First-principles data

## Ir₂AlInO₈ in P-1, no. 2
MACE-MPA-0 (machine-learned potential) results
Hill-averaged shear modulus GH: 74.05 GPa
aggregate Young's modulus Y (VRH): 196.2 GPa
Γ-point frequency of the computational cell's topmost phonon branch: 656.6 cm-1
IrInO₄–IrAlO₄ mixing energy (P21/c endmembers as reference): 22.17 meV atom⁻¹
VRH Poisson's ratio: 0.325
longitudinal acoustic velocity (polycrystalline average): 5.942 km s⁻¹

## wolframite-type magnesium molybdate
SevenNet-0 (machine-learned potential) results
Hill-averaged shear modulus GH: 39.79 GPa
aggregate Young's modulus Y (VRH): 107.5 GPa
VRH Poisson's ratio: 0.350

## Zr₂TaGe₆ in C222, no. 21
PET-MAD-S 1.6 (machine-learned potential) results
Hill-averaged shear modulus GH: 78.20 GPa
aggregate Young's modulus Y (VRH): 191.0 GPa
VRH Poisson's ratio: 0.221
longitudinal acoustic velocity (polycrystalline average): 5.086 km s⁻¹
transverse acoustic velocity vT in polycrystalline form: 3.043 km s⁻¹
Debye temperature derived from elastic moduli: 386.4 K

## NiPtBi₂ in P-3m1, no. 164
PET-OMat-S (machine-learned potential) results
Hill-averaged shear modulus GH: 31.10 GPa
aggregate Young's modulus Y (VRH): 83.90 GPa
single-crystal elastic constant C11: 127.1 GPa
single-crystal elastic constant C12: 71.22 GPa
single-crystal elastic constant C13: 71.95 GPa
single-crystal elastic constant C33: 152.0 GPa

## Hg₂Zn₃S₄Se in Cm, no. 8
PET-MAD-S 1.6+D3(BJ) (machine-learned potential) results
Hill-averaged shear modulus GH: 22.88 GPa
aggregate Young's modulus Y (VRH): 61.49 GPa
VRH Poisson's ratio: 0.344
longitudinal acoustic velocity (polycrystalline average): 3.995 km s⁻¹
transverse acoustic velocity vT in polycrystalline form: 1.950 km s⁻¹
Debye temperature derived from elastic moduli: 232.0 K

## Mn₂Cr₃AlSe₈ in R-3m, no. 166
MACE-MPA-0 (machine-learned potential) results
Hill-averaged shear modulus GH: 24.97 GPa
aggregate Young's modulus Y (VRH): 66.73 GPa
single-crystal elastic constant C11: 104.2 GPa
single-crystal elastic constant C12: 51.73 GPa
single-crystal elastic constant C13: 47.34 GPa
single-crystal elastic constant C33: 108.6 GPa

## TiNbMo₅ in Fmm2, no. 42
PET-OMAD-S (machine-learned potential) results
Hill-averaged shear modulus GH: 61.91 GPa
aggregate Young's modulus Y (VRH): 168.8 GPa
VRH Poisson's ratio: 0.363
longitudinal acoustic velocity (polycrystalline average): 5.543 km s⁻¹
transverse acoustic velocity vT in polycrystalline form: 2.569 km s⁻¹
Debye temperature derived from elastic moduli: 344.1 K

## Co2Ni5Pd in Pm
MACE-MPA-0 (machine-learned potential) results
Hill-averaged shear modulus GH: 96.73 GPa
aggregate Young's modulus Y (VRH): 250.8 GPa
Γ-point frequency of the computational cell's topmost phonon branch: 290.6 cm-1
CoNi₃–CoPd₃ mixing energy (R-3m endmembers as reference): 35.07 meV atom⁻¹
VRH Poisson's ratio: 0.296
longitudinal acoustic velocity (polycrystalline average): 6.005 km s⁻¹

## Zr₃TaW₈ in P3m1, no. 156
PET-OMat-S (machine-learned potential) results
Hill-averaged shear modulus GH: 72.91 GPa
aggregate Young's modulus Y (VRH): 195.9 GPa
Γ-point frequency of the computational cell's topmost phonon branch: 260.5 cm-1
TaW₂–ZrW₂ mixing energy (P63/mmc endmembers as reference): -1.557 meV atom⁻¹
VRH Poisson's ratio: 0.344
longitudinal acoustic velocity (polycrystalline average): 4.601 km s⁻¹

## Cd₃Zn₂S₃Te₂ in I-4m2, no. 119
PET-OMat-S+D3(BJ) (machine-learned potential) results
Hill-averaged shear modulus GH: 17.74 GPa
aggregate Young's modulus Y (VRH): 47.94 GPa
single-crystal elastic constant C11: 87.75 GPa
single-crystal elastic constant C12: 28.40 GPa
single-crystal elastic constant C13: 45.92 GPa
single-crystal elastic constant C33: 68.12 GPa

## YScAg₄ in P4/mmm, no. 123
PET-OMAD-S (machine-learned potential) results
Hill-averaged shear modulus GH: 35.93 GPa
aggregate Young's modulus Y (VRH): 95.19 GPa
single-crystal elastic constant C11: 109.4 GPa
single-crystal elastic constant C12: 88.11 GPa
single-crystal elastic constant C13: 66.99 GPa
single-crystal elastic constant C33: 153.0 GPa

## Y₈RuCu₂ in C2/m, no. 12
MACE-MPA-0 (machine-learned potential) results
Hill-averaged shear modulus GH: 19.64 GPa
aggregate Young's modulus Y (VRH): 53.39 GPa
VRH Poisson's ratio: 0.359
longitudinal acoustic velocity (polycrystalline average): 4.041 km s⁻¹
transverse acoustic velocity vT in polycrystalline form: 1.895 km s⁻¹
Debye temperature derived from elastic moduli: 214.6 K

## Hf₄RhIn in P4/mmm, no. 123
PET-OMat-S (machine-learned potential) results
Hill-averaged shear modulus GH: 49.72 GPa
aggregate Young's modulus Y (VRH): 130.3 GPa
single-crystal elastic constant C11: 176.3 GPa
single-crystal elastic constant C12: 75.16 GPa
single-crystal elastic constant C13: 96.66 GPa
single-crystal elastic constant C33: 140.9 GPa

## CdMgZnO₃ in Cmc2₁, no. 36
MACE-MPA-0 (machine-learned potential) results
Hill-averaged shear modulus GH: 30.64 GPa
aggregate Young's modulus Y (VRH): 83.67 GPa
Γ-point frequency of the computational cell's topmost phonon branch: 551.4 cm-1
CdZn₂O₃–CdMg₂O₃ mixing energy (P21 endmembers as reference): -10.13 meV atom⁻¹
VRH Poisson's ratio: 0.365
longitudinal acoustic velocity (polycrystalline average): 5.326 km s⁻¹

## Fe₅Co₄Pd in P4/m, no. 83
MACE-MPA-0 (machine-learned potential) results
Hill-averaged shear modulus GH: 85.79 GPa
aggregate Young's modulus Y (VRH): 224.8 GPa
single-crystal elastic constant C11: 314.0 GPa
single-crystal elastic constant C12: 115.3 GPa
single-crystal elastic constant C13: 164.8 GPa
single-crystal elastic constant C33: 256.2 GPa

## TaAg3Pt5 in Imm2
PET-OMAD-S (machine-learned potential) results
Hill-averaged shear modulus GH: 68.22 GPa
aggregate Young's modulus Y (VRH): 184.2 GPa
Γ-point frequency of the computational cell's topmost phonon branch: 189.6 cm-1
VRH Poisson's ratio: 0.350
longitudinal acoustic velocity (polycrystalline average): 4.113 km s⁻¹
transverse acoustic velocity vT in polycrystalline form: 1.975 km s⁻¹

## Mg₃Y₃CuGe₂ in P-62m, no. 189
PET-MAD-S 1.6 (machine-learned potential) results
Hill-averaged shear modulus GH: 50.15 GPa
aggregate Young's modulus Y (VRH): 119.8 GPa
single-crystal elastic constant C11: 123.8 GPa
single-crystal elastic constant C12: 22.75 GPa
single-crystal elastic constant C13: 46.05 GPa
single-crystal elastic constant C33: 110.3 GPa

## ordered Sr₀.₅Ca₁.₅Ge in Pmc2₁, no. 26
PET-OMat-S (machine-learned potential) results
Hill-averaged shear modulus GH: 20.16 GPa
aggregate Young's modulus Y (VRH): 50.18 GPa
VRH Poisson's ratio: 0.244
longitudinal acoustic velocity (polycrystalline average): 4.257 km s⁻¹
transverse acoustic velocity vT in polycrystalline form: 2.476 km s⁻¹
Debye temperature derived from elastic moduli: 264.0 K

## C4N2H12Br in P21/c
DFT-PBEsol results
Hill-averaged shear modulus GH: 5.01 GPa
aggregate Young's modulus Y (VRH): 12.82 GPa
VRH Poisson's ratio: 0.279
longitudinal acoustic velocity (polycrystalline average): 3.179 km s⁻¹
transverse acoustic velocity vT in polycrystalline form: 1.761 km s⁻¹
Debye temperature derived from elastic moduli: 279.9 K

## LiMn3Pt4Sn4 in P-43m
SevenNet-l3i5 (machine-learned potential) results
Hill-averaged shear modulus GH: 20.62 GPa
aggregate Young's modulus Y (VRH): 57.52 GPa
Γ-point frequency of the computational cell's topmost phonon branch: 299.0 cm-1
LiPtSn–MnPtSn mixing energy (F-43m endmembers as reference): 14.72 meV atom⁻¹
VRH Poisson's ratio: 0.395
longitudinal acoustic velocity (polycrystalline average): 3.475 km s⁻¹

## FeZn₂Al₄Ga₂ in Amm2, no. 38
PET-OMat-S (machine-learned potential) results
Hill-averaged shear modulus GH: 20.99 GPa
aggregate Young's modulus Y (VRH): 57.83 GPa
Γ-point frequency of the computational cell's topmost phonon branch: 297.6 cm-1
VRH Poisson's ratio: 0.378
longitudinal acoustic velocity (polycrystalline average): 4.542 km s⁻¹
transverse acoustic velocity vT in polycrystalline form: 2.013 km s⁻¹

## SnS₂ (tin disulfide) in Fd-3m, no. 227
MACE-MPA-0 (machine-learned potential) results
Hill-averaged shear modulus GH: 26.40 GPa
aggregate Young's modulus Y (VRH): 65.38 GPa
single-crystal elastic constant C11: 65.88 GPa
single-crystal elastic constant C12: 29.48 GPa
single-crystal elastic constant C44: 33.88 GPa
VRH Poisson's ratio: 0.238

## HgZn₂SSe₂ in I-4m2, no. 119
SevenNet-l3i5 (machine-learned potential) results
Hill-averaged shear modulus GH: 17.96 GPa
aggregate Young's modulus Y (VRH): 48.51 GPa
single-crystal elastic constant C11: 82.32 GPa
single-crystal elastic constant C12: 31.40 GPa
single-crystal elastic constant C13: 46.70 GPa
single-crystal elastic constant C33: 72.16 GPa

## Ir₄Rh₄Zn₄Al₃In in P-42m, no. 111
MACE-MPA-0 (machine-learned potential) results
Hill-averaged shear modulus GH: 88.20 GPa
aggregate Young's modulus Y (VRH): 228.8 GPa
Γ-point frequency of the computational cell's topmost phonon branch: 311.4 cm-1
IrRhZnAl–IrRhZnIn mixing energy (P-43m endmembers as reference): 17.22 meV atom⁻¹
VRH Poisson's ratio: 0.297
longitudinal acoustic velocity (polycrystalline average): 5.046 km s⁻¹

## MgSe (magnesium selenide) in I-43m, no. 217
DFT-HSE06 results
Hill-averaged shear modulus GH: 8.83 GPa
aggregate Young's modulus Y (VRH): 24.51 GPa
single-crystal elastic constant C11: 40.25 GPa
single-crystal elastic constant C12: 34.27 GPa
single-crystal elastic constant C44: 17.53 GPa
VRH Poisson's ratio: 0.387

## TaNbAs₂Se₂ in C2/c, no. 15
PET-OMat-S (machine-learned potential) results
Hill-averaged shear modulus GH: 56.90 GPa
aggregate Young's modulus Y (VRH): 145.1 GPa
Γ-point frequency of the computational cell's topmost phonon branch: 286.4 cm-1
VRH Poisson's ratio: 0.275
longitudinal acoustic velocity (polycrystalline average): 4.659 km s⁻¹
transverse acoustic velocity vT in polycrystalline form: 2.597 km s⁻¹

## MnIr₂Al₄ in R-3m, no. 166
MACE-MPA-0 (machine-learned potential) results
Hill-averaged shear modulus GH: 74.47 GPa
aggregate Young's modulus Y (VRH): 193.0 GPa
single-crystal elastic constant C11: 280.3 GPa
single-crystal elastic constant C12: 118.8 GPa
single-crystal elastic constant C13: 82.58 GPa
single-crystal elastic constant C33: 292.1 GPa

## Lu₆In₂O in Fm-3m, no. 225
MACE-MPA-0 (machine-learned potential) results
Hill-averaged shear modulus GH: 33.36 GPa
aggregate Young's modulus Y (VRH): 84.07 GPa
single-crystal elastic constant C11: 92.65 GPa
single-crystal elastic constant C12: 41.27 GPa
single-crystal elastic constant C44: 39.73 GPa
Γ-point frequency of the computational cell's topmost phonon branch: 247.5 cm-1

## K₂CdGeSe₂S₂ in C2, no. 5
PET-OMat-S (machine-learned potential) results
Hill-averaged shear modulus GH: 10.52 GPa
aggregate Young's modulus Y (VRH): 27.09 GPa
Γ-point frequency of the computational cell's topmost phonon branch: 345.9 cm-1
K₂CdGeSe₄–K₂CdGeS₄ mixing energy (I-42m endmembers as reference): 4.039 meV atom⁻¹
VRH Poisson's ratio: 0.287
longitudinal acoustic velocity (polycrystalline average): 3.106 km s⁻¹

## Ag₂In₂S₃Te in C2, no. 5
SevenNet-0 (machine-learned potential) results
Hill-averaged shear modulus GH: 11.05 GPa
aggregate Young's modulus Y (VRH): 30.53 GPa
VRH Poisson's ratio: 0.382

## In₂AlGa₅P₆Sb₂ in Cm, no. 8
PET-OMAD-S (machine-learned potential) results
Hill-averaged shear modulus GH: 30.99 GPa
aggregate Young's modulus Y (VRH): 80.25 GPa
Γ-point frequency of the computational cell's topmost phonon branch: 427.0 cm-1
InGa₃P₃Sb–InAl₃P₃Sb mixing energy (P3m1 endmembers as reference): 13.16 meV atom⁻¹
VRH Poisson's ratio: 0.295
theoretical Vickers hardness (Hv, empirical model): 4.679 GPa

## Zr4S7Se in Cm
PET-OMat-S+D3(BJ) (machine-learned potential) results
Hill-averaged shear modulus GH: 28.01 GPa
aggregate Young's modulus Y (VRH): 68.61 GPa
VRH Poisson's ratio: 0.225